{"formula": "tetragonal HfO2 (P42/nmc) doped with carbon on 1.56% of the anion sites, charge-balanced by oxygen vacancies on 1.56% of the O sites", "case": "stress-free, Hf32CO62 cell", "xc": "LDA", "remark": "the same calculation in r2SCAN+rVV10 missed its lab check; the cell is held, and may deform if free; functionals disagree widely", "one third of the trace of the static dielectric tensor at fixed strain": 53.8, "smallest principal component of the clamped static dielectric tensor": 19.0, "intermediate principal static dielectric constant at constant strain": 70.1, "largest principal low-frequency dielectric constant, clamped (fixed strain)": 72.2}
{"formula": "rutile TiO2/HfO2 (101) superlattice", "case": "3 and 1 cation planes in turn, stress-free, space group P21/c, the ideal rutile cell's axes, single domain at 0 K and fixed strain", "xc": "LDA", "remark": "the same calculation in r2SCAN+rVV10 missed its lab check; the rutile cell can't hold a distortion that may lower it; functionals disagree on whether it's polar; undoped rutile TiO2 comes out much too soft", "average static dielectric constant": 207, "static dielectric constant perpendicular to the layers": 104, "static dielectric constant along a": 171, "static dielectric tensor component εbb": 267, "static dielectric constant along c": 183}
{"formula": "perovskite cell of 8 CaTiO3 units with co-substitution of 1 Ca by Sr and 1 Ti by Hf", "case": "one quasi-random cell, stress-free, space group P1, pseudocubic axes a ≤ b ≤ c, single domain at 0 K and fixed strain", "xc": "PBEsol", "remark": "the same calculation in r2SCAN+rVV10 missed its lab check; the perovskite cell's tilts and polarity may come from its cation order; the cell is polar, so this may be a frozen ferroelectric's response; r2SCAN+rVV10 overestimates undoped CaTiO3's permittivity", "average static dielectric constant": 153, "static dielectric constant along a": 231, "static dielectric tensor component εbb": 118, "static dielectric constant along c": 109}
{"formula": "perovskite BaTiO3 with 1 Sc_Ti and 1 Nb_Ti substitutions in 8 formula units", "case": "lowest arrangement found, stress-free, space group Cm, pseudocubic axes a ≤ b ≤ c, single domain at 0 K and fixed strain", "xc": "PBEsol", "remark": "the same calculation in r2SCAN+rVV10 missed its lab check; the cell is polar, so this may be a frozen ferroelectric's response", "average static dielectric constant": 65.6, "static dielectric constant along a": 81.4, "static dielectric tensor component εbb": 81.4, "static dielectric constant along c": 34.0}
{"formula": "N/Cl anion-codoped Pca21 ZrO2, N on 1.56% and Cl on 1.56% of the anion sublattice", "case": "stress-free, Zr32O62NCl cell", "xc": "LDA", "one third of the trace of the static dielectric tensor at fixed strain": 24.8, "static k value along the long a-axis at fixed strain": 21.7, "ε22^S (static)": 26.7, "static dielectric tensor component ε33 at fixed strain, with 3 along the polar axis c": 26.1}
{"formula": "tetragonal (P42/nmc) Hf0.5Zr0.5O2 with Sc on 9.38% of the cation sites and P on 9.38% of the cation sites", "case": "stress-free, one quasi-random Hf13Zr13Sc3P3O64 cell", "xc": "HSE06", "remark": "the same calculation in r2SCAN+rVV10 missed its lab check; the tetragonal cell is distorted, and is tetragonal only on average; the cell is held, and may deform if free", "one third of the trace of the static dielectric tensor at fixed strain": 31.7, "smallest principal component of the clamped static dielectric tensor": 22.7, "intermediate principal static dielectric constant at constant strain": 31.3, "largest principal low-frequency dielectric constant, clamped (fixed strain)": 41.1}
{"formula": "Na-doped monoclinic ZrO2 (P21/c) with Na on 6.25% of cation sites and charge-compensating vacancies on 4.69% of O sites", "case": "stress-free, one quasi-random Zr30Na2O61 cell", "xc": "HSE06", "one third of the trace of the static dielectric tensor at fixed strain": 18.7, "smallest principal component of the clamped static dielectric tensor": 16.3, "intermediate principal static dielectric constant at constant strain": 19.5, "largest principal low-frequency dielectric constant, clamped (fixed strain)": 20.2}
{"formula": "tetragonal (P42/nmc) HfO2 with Ca on 3.12% of the cation sites and W on 3.12% of the cation sites", "case": "stress-free, one quasi-random Hf30CaWO64 cell", "xc": "r2SCAN+rVV10", "remark": "this method missed its lab check; the tetragonal cell is distorted, and is tetragonal only on average; linear only in small fields", "one third of the trace of the static dielectric tensor at fixed strain": 55.8, "smallest principal component of the clamped static dielectric tensor": 19.3, "intermediate principal static dielectric constant at constant strain": 52.2, "largest principal low-frequency dielectric constant, clamped (fixed strain)": 96.1}